Simulation summary

ytterbium bismuth oxide Yb4Bi2O [I4/mmm, No. 139] by PBEsol -> heat of formation -1.75 eV per atom
Hf2TlC MAX phase by LAK (remark: doubtful: it includes the strain energy of another functional's geometry) -> heat of formation -0.59 eV per atom
Mo4CuGeC2 [P-6m2] by r2SCAN -> heat of formation 0.03 eV per atom
AgCu3Bi3 [I4mm] by r2SCAN -> heat of formation 0.25 eV per atom
NpB2Si [R-3m, No. 166] by LDA -> heat of formation 0.49 eV per atom
BaPtTeSe6 [P312, No. 149] by PBEsol -> heat of formation -0.37 eV per atom
Cu2HgPbS2Te2 [Fmm2] by HSE06 (remark: doubtful: it includes the strain energy of another functional's geometry) -> heat of formation -0.18 eV per atom
NiAu [R-3m] by TPSS -> heat of formation 0.20 eV per atom
C4H6N2Te2Ge [Pmmn, No. 59] by r2SCAN (remark: doubtful: it includes the strain energy of another functional's geometry) -> heat of formation 0.09 eV per atom
KClF6 [R-3m, No. 166] by SevenNet-0 (machine-learned potential) -> heat of formation -1.20 eV per atom
ZnBAsO5 [P3121, No. 152] by HSE06 -> heat of formation -1.65 eV per atom
AgCo2Cu2Al5 intermetallic [C2/m, No. 12] by r2SCAN -> heat of formation -0.25 eV per atom